DFT results

With HSE06 + Boltzmann transport with a constant relaxation time, we obtain for YBi2Cu2O4Se2 (I4/mmm, No. 139) (DFT-r2SCAN optimised crystal structure) (remark: the same calculation in r2SCAN missed its lab check on Hall coefficients for a constant mean free path; so anisotropic that a polycrystal's value can lie far from the mean; numerically unsure, as it hardly conducts in one direction) a low-field Hall coefficient R0 for H ∥ a at T = 295 K of -4.71 ×10⁻¹⁰ m³/C, an ordinary Hall coefficient R0 in the low-field limit (T = 295 K, H ∥ c, negative for electrons) of 8.84 ×10⁻¹⁰ m³/C and a low-field ordinary Hall constant at 295 K, averaged over field directions (positive if hole-like) of -0.194 ×10⁻¹⁰ m³/C.